Cs2RbF3 (I4/mmm), +2.4% biaxial strain in the (110) plane
functional: GGA-PBEsol
theoretical E_g^dir: 5.041 eV

PtSn₃P₂ (#1), biaxial ε_∥ = -2.4%, (001) plane
functional: GGA-PBEsol
density of states within about 0.4 eV of the Fermi energy: 0.167 states/eV per atom
E_strain: 11.93 meV/atom
mean in-plane stress (negative in compression): -3.613 GPa

ordered Mg₀.₅Zn₀.₅O (#166), [0001] axis strained uniaxially by -2%
functional: CHGNet 0.3.0 (machine-learned potential)
V/N: 10 A^3/atom

ZrNBr (Pmmn)
functional: vdW-DF2
electron effective mass m*: 0.53 m_0

ordered Hg₀.₅Zn₀.₅Te (#160)
functional: GGA-PBE
frequency of the lowest Γ-point optical mode (negative values denote imaginary frequencies): 28.10 1/cm

Hg₂Mn₃O₅ (#139)
functional: GGA-PBEsol
mass density: 8.462 g cm⁻³
mean nearest-neighbour (NN) spacing: 2.016 Å
lattice constant a: 2.879 Å
c: 30.59 Å
mean Hg-site bond distance (CN = 6): 2.691 Å

tetragonal LLTO (LiLaTi₂O₆)
functional: r2SCAN meta-GGA
theoretical band gap: 2.6 eV

HgZnSSe (#123)
functional: r2SCAN meta-GGA
formation energy per atom: -0.3 eV/atom

KNaFe₄As₄ (#65), spin-paired calculation
functional: GGA-PBEsol
density of states within about 0.2 eV of the Fermi energy: 1.067 states/eV per atom

Ag₂PbSbI (#156)
functional: rev-vdW-DF2
remark: doubtful
electron effective mass m*: 0.10 m_0

wurtzite GaP (P63mc), +3% biaxial strain in the (0001) plane, other dimensions held
functional: PBE+D2
E_strain: 22.79 meV/atom
mean in-plane stress (negative in compression): 5.689 GPa

Hf2NbTi2C5 (Imm2), +2% biaxial strain in the (001) plane
functional: r2SCAN meta-GGA
density of states within about 0.2 eV of the Fermi energy: 0.203 states/eV per atom
E_strain: 16.37 meV/atom
mean in-plane stress (negative in compression): 11.26 GPa

Se₅Te (#5), biaxial ε_∥ = +1.5%, (010) plane
functional: PBE+D3(BJ)
remark: doubtful: the gap is so narrow that the bands may be inverted
electron effective mass m*: 0.07 m_0

4H-ZnSe
functional: GGA-PBE
mass density: 5.069 g cm⁻³
mean nearest-neighbour (NN) spacing: 2.485 Å
lattice constant a: 4.055 Å
c: 13.28 Å
mean Se-site bond distance (CN = 4): 2.486 Å
lab value: ZnSe (F-43m): density = 5.26 g/cm³ (300 K)

fluorite-type IrO₂
functional: GGA-PBEsol
density of states within about 0.2 eV of the Fermi energy: 0.468 states/eV per atom
mean Fermi speed: 4.627 10⁵ m/s
total energy with respect to the rutile-type structure: 411.9 meV/atom

HfNBr (#166), cell parameters taken from HfNCl
functional: PBE+D3(BJ)
frequency of the lowest Γ-point optical mode (negative values denote imaginary frequencies): 92.46 1/cm

SrZrC2I2 (Cm)
functional: r2SCAN+rVV10
remark: doubtful: it includes the strain energy of another functional's geometry
formation energy per atom: -0.9 eV/atom

CsBiO₃ (#221), [001] axis strained uniaxially by -0.8%
functional: GGA-PBEsol
V/N: 16 A^3/atom

Cs2Mn2Sb2O7 (Imm2)
functional: PBE+U
net spin moment: 0.6 μ_B/atom

In₂Ga₂As₃Sb (#160)
functional: SevenNet-l3i5 (machine-learned potential)
frequency of the lowest Γ-point optical mode (negative values denote imaginary frequencies): 29.88 1/cm

ordered K₀.₄Na₀.₆Br (#139)
functional: GGA-PBE
electron effective mass m*: 0.35 m_0

AgCuCo₂F₆ (#11)
functional: PBE+U
lattice constant a: 5.565 Å
lattice parameter b: 8.023 Å
c: 5.674 Å
β angle of the conventional unit cell: 90.40 degrees

Sr₂ZrTiO₆ (#225)
functional: LAK
electron effective mass m*: 0.68 m_0

Nd₂BiO₂ (#139)
functional: SevenNet-l3i5 (machine-learned potential)
V/N: 23 A^3/atom